| formula | system | functional | remark | per-cell infrared absorption intensity for light polarized normal to the surface [km/mol] |
|---|---|---|---|---|
| OH-terminated amorphous SiO2 (4.1 OH nm⁻²) | band of the O-H stretch of hydrogen-bonded OH bonded to Si (the lower in wavenumber of 2 such; one mode per cell) at the reacting site before the step O-SiHCl2* + H2O → O-SiHCl(OH)* + HCl (earlier: SiHCl3 binds at O-H and loses Cl as HCl), 1.5 nm² cell | r2SCAN+rVV10 | not checked against measurements; one small patch, and a learned potential made the glass | 0.0 |
| diamond(111), with one H on each top C atom | band of the symmetric Si-C stretch of CH3 bonded to Si (one mode per cell) at the reacting site after the step C-H* + SiMe3(NMe2) → C-SiMe3* + HNMe2, 0.9 nm² cell | rev-vdW-DF2 | not checked against measurements; the product may have lower forms | 6.7 |